Simulation summary

At the GGA-PBEsol level, Rh2BeZn in P4/mmm shows a phonon-limited electrical resistivity at 300 K in the lowest-resistivity direction of 7.58 μΩ-cm, a maximum-to-minimum directional resistivity ratio of 1.33, a resistivity due to phonon scattering at 77 K, calculated with Ziman's formula of 1.20 μΩ-cm, a temperature coefficient of the phonon-limited resistivity at 300 K of 0.37 % per K, a τ$_{Drude}$(300 K) of 11.6 fs and a ħω_p (PBEsol) of 7.15 eV. At the GGA-PBEsol level, SrPt$_{3}$AlSi in P-6m2, #187 shows a phonon-limited electrical resistivity at 300 K in the lowest-resistivity direction of 9.17 μΩ-cm, a maximum-to-minimum directional resistivity ratio of 3.52, a resistivity due to phonon scattering at 77 K, calculated with Ziman's formula of 3.44 μΩ-cm, a temperature coefficient of the phonon-limited resistivity at 300 K of 0.35 % per K, a τ$_{Drude}$(300 K) of 7.7 fs and a ħω_p (PBEsol) of 6.02 eV. According to GGA-PBEsol, AlB2-type scandium diboride has a phonon-limited electrical resistivity at 300 K in the lowest-resistivity direction of 7.30 μΩ-cm, a maximum-to-minimum directional resistivity ratio of 1.17, a resistivity due to phonon scattering at 77 K, calculated with Ziman's formula of 0.18 μΩ-cm, a temperature coefficient of the phonon-limited resistivity at 300 K of 0.56 % per K, a τ$_{Drude}$(300 K) of 19.9 fs and a ħω_p (PBEsol) of 5.67 eV. According to GGA-PBEsol, Sr3Ir4Ge4 in I-43m has a phonon-limited electrical resistivity at 300 K in the lowest-resistivity direction of 130.85 μΩ-cm, a maximum-to-minimum directional resistivity ratio of 1.00, a resistivity due to phonon scattering at 77 K, calculated with Ziman's formula of 23.42 μΩ-cm, a temperature coefficient of the phonon-limited resistivity at 300 K of 0.35 % per K, a τ$_{Drude}$(300 K) of 7.4 fs and a ħω_p (PBEsol) of 2.25 eV. At the GGA-PBEsol level, KMg$_{2}$In$_{4}$ in P4/mmm, #123 shows a phonon-limited electrical resistivity at 300 K in the lowest-resistivity direction of 8.72 μΩ-cm, a maximum-to-minimum directional resistivity ratio of 32.52, a resistivity due to phonon scattering at 77 K, calculated with Ziman's formula of 2.78 μΩ-cm, a temperature coefficient of the phonon-limited resistivity at 300 K of 0.34 % per K, a τ$_{Drude}$(300 K) of 8.5 fs and a ħω_p (PBEsol) of 6.67 eV. According to GGA-PBEsol, Re2Ga in P63/mmc has a phonon-limited electrical resistivity at 300 K in the lowest-resistivity direction of 21.53 μΩ-cm, a maximum-to-minimum directional resistivity ratio of 1.43 and an electrical resistivity of a square nanowire 8 nm wide at 300 K of 32.0 μΩ-cm. At the GGA-PBEsol level, KAlGe in P4/nmm, #129 shows a phonon-limited electrical resistivity at 300 K in the lowest-resistivity direction of 58.56 μΩ-cm, a maximum-to-minimum directional resistivity ratio of 157.34, a resistivity due to phonon scattering at 77 K, calculated with Ziman's formula of 15.40 μΩ-cm, a temperature coefficient of the phonon-limited resistivity at 300 K of 0.36 % per K, a τ$_{Drude}$(300 K) of 11.6 fs and a ħω_p (PBEsol) of 2.20 eV. At the GGA-PBEsol level, LiYCu$_{2}$P$_{2}$ in P-3m1, #164 shows a phonon-limited electrical resistivity at 300 K in the lowest-resistivity direction of 24.79 μΩ-cm, a maximum-to-minimum directional resistivity ratio of 1.19, a resistivity due to phonon scattering at 77 K, calculated with Ziman's formula of 3.76 μΩ-cm, a temperature coefficient of the phonon-limited resistivity at 300 K of 0.379 % per K, a τ$_{Drude}$(300 K) of 32.9 fs and a ħω_p (PBEsol) of 2.31 eV.